Simulation summary

| crystal | symmetry | functional | result |
|---|---|---|---|
| YRuIr<sub>2</sub>B | P4/mmm | r2SCAN meta-GGA | unscreened free-carrier plasma energy ħω_p 4.36 eV; minimum principal-axis bare plasma energy ħω_p,min 4.05 eV; first (lowest) plasmon energy 13.82 eV; α<sub>s</sub> (opaque sample) 50 %; visible light transmittance of a 10 nm film 21 %; hyperbolic spectral bandwidth Δ(ħω) 0.00 eV |
| UOs<sub>3</sub> | Pm-3m | r2SCAN meta-GGA | unscreened free-carrier plasma energy ħω_p 7.25 eV; first (lowest) plasmon energy 15.36 eV; α<sub>s</sub> (opaque sample) 35 %; visible light transmittance of a 10 nm film 12 %; average imaginary part of the interband relative permittivity (800–2500 nm) 36 |
| SrPd<sub>5</sub>Si<sub>3</sub> | Cmcm | r2SCAN meta-GGA | unscreened free-carrier plasma energy ħω_p 3.46 eV; minimum principal-axis bare plasma energy ħω_p,min 3.10 eV; first (lowest) plasmon energy 14.95 eV; −Re(ε)/Im(ε) at a wavelength of 633 nm 0.39; α<sub>s</sub> (opaque sample) 41 %; visible light transmittance of a 10 nm film 30 % |
| Mg<sub>2</sub>PtAu | P4/mmm | r2SCAN meta-GGA | unscreened free-carrier plasma energy ħω_p 7.32 eV; minimum principal-axis bare plasma energy ħω_p,min 5.34 eV; first (lowest) plasmon energy 14.23 eV; −Re(ε)/Im(ε) at a wavelength of 633 nm 1.3; α<sub>s</sub> (opaque sample) 22 %; visible light transmittance of a 10 nm film 26 % |
| Sc<sub>2</sub>NiIr | P4/mmm | r2SCAN meta-GGA | unscreened free-carrier plasma energy ħω_p 5.20 eV; minimum principal-axis bare plasma energy ħω_p,min 4.51 eV; first (lowest) plasmon energy 13.34 eV; −Re(ε)/Im(ε) at a wavelength of 633 nm 0.44; α<sub>s</sub> (opaque sample) 41 %; visible light transmittance of a 10 nm film 47 % |
| SrLa2As3 | P-3m1 | r2SCAN+rVV10 | unscreened free-carrier plasma energy ħω_p 2.63 eV; minimum principal-axis bare plasma energy ħω_p,min 2.14 eV; first (lowest) plasmon energy 10.49 eV; α<sub>s</sub> (opaque sample) 66 %; visible light transmittance of a 10 nm film 63 %; hyperbolic spectral bandwidth Δ(ħω) 0.00 eV |
| La<sub>2</sub>SnBi<sub>6</sub> | C2/m | r2SCAN+rVV10 | unscreened free-carrier plasma energy ħω_p 3.18 eV; minimum principal-axis bare plasma energy ħω_p,min 2.91 eV; first (lowest) plasmon energy 14.01 eV; −Re(ε)/Im(ε) at a wavelength of 633 nm 0.30; α<sub>s</sub> (opaque sample) 36 %; visible light transmittance of a 10 nm film 18 % |
| Ti<sub>2</sub>VAuN | P4/mmm | r2SCAN meta-GGA | unscreened free-carrier plasma energy ħω_p 2.72 eV; minimum principal-axis bare plasma energy ħω_p,min 2.61 eV; first (lowest) plasmon energy 11.71 eV; α<sub>s</sub> (opaque sample) 46 %; visible light transmittance of a 10 nm film 17 %; hyperbolic spectral bandwidth Δ(ħω) 0.00 eV |
| Np2AsN2 | P-3m1 | r2SCAN meta-GGA | unscreened free-carrier plasma energy ħω_p 1.75 eV; first (lowest) plasmon energy 17.25 eV; α<sub>s</sub> (opaque sample) 58 %; visible light transmittance of a 10 nm film 26 %; average imaginary part of the interband relative permittivity (800–2500 nm) 13 |
| TaRhPd<sub>6</sub> | I4/mmm | r2SCAN meta-GGA | unscreened free-carrier plasma energy ħω_p 3.87 eV; minimum principal-axis bare plasma energy ħω_p,min 3.35 eV; first (lowest) plasmon energy 8.87 eV; −Re(ε)/Im(ε) at a wavelength of 633 nm 0.22; α<sub>s</sub> (opaque sample) 34 %; visible light transmittance of a 10 nm film 13 % |
| Y<sub>2</sub>Cu<sub>4</sub>Ge<sub>3</sub>Si | P-4m2 | r2SCAN meta-GGA | unscreened free-carrier plasma energy ħω_p 4.74 eV; minimum principal-axis bare plasma energy ħω_p,min 4.36 eV; first (lowest) plasmon energy 15.82 eV; α<sub>s</sub> (opaque sample) 41 %; visible light transmittance of a 10 nm film 24 %; hyperbolic spectral bandwidth Δ(ħω) 0.00 eV |
| Ca<sub>2</sub>Mg<sub>3</sub>Ga | Cm | r2SCAN meta-GGA | unscreened free-carrier plasma energy ħω_p 3.72 eV; minimum principal-axis bare plasma energy ħω_p,min 2.83 eV; first (lowest) plasmon energy 10.77 eV; −Re(ε)/Im(ε) at a wavelength of 633 nm 1.1; α<sub>s</sub> (opaque sample) 28 %; visible light transmittance of a 10 nm film 36 % |